- YSc2Rh3 [P4/mmm]: PBEsol formation energy -0.9 eV/atom
- In3Ga2Al2N7 [I-4m2, No. 119]: LDA (remark: doubtful: it includes the strain energy of another functional's geometry) formation energy -0.7 eV/atom
- hexagonal Ni3In, +3% (11-20) biaxial strain: HISS (remark: doubtful: the cell isn't fully relaxed) density of states within about 0.2 eV of the Fermi level 0.316 states/eV per atom, spin polarisation near the Fermi level -6.73 %, largest spin moment on one atom 0.962 μB, energy relative to the unstrained cell 44.95 meV/atom, mean in-plane stress, positive in tension 5.977 GPa
- GeBi2Te4 [R-3m, No. 166], uniaxially strained by +1.5% along [1-100]: LDA lowest optical phonon at the zone centre (negative if imaginary) 29.61 cm⁻¹
- Mo3Rh2Co [P-6m2, No. 187]: HSE06 (remark: doubtful: the run may have ended in a false, metastable or unconverged electronic or spin state) largest spin moment on one atom 2.128 μB
- CaMg2Ga2N4 [Cm, No. 8]: r2SCAN volume 12 Å³/atom
- ZrTiMo2Si2 [P4mm, No. 99]: PBEsol lowest optical phonon at the zone centre (negative if imaginary) 133.8 cm⁻¹
- Hg2SeS [P-4m2, No. 115]: LDA volume 26 Å³/atom
- MoRh2Pt [Cmmm, No. 65]: r2SCAN density of states within about 0.4 eV of the Fermi level 1.163 states/eV per atom, highest zone-centre vibration of the computed cell 203.9 cm⁻¹
- Ga4AlP4As [Imm2], -1.6% biaxial strain in the (010) plane: r2SCAN (remark: without LO-TO splitting) highest zone-center phonon frequency 466 cm-1
- SrLaAg2Sb2 [P-3m1, No. 164]: r2SCAN+rVV10 density of states within about 0.2 eV of the Fermi level 0.354 states/eV per atom
- MgV2S6 [C2/m, No. 12], +1.5% (001) biaxial strain: r2SCAN (remark: doubtful) static dielectric constant 19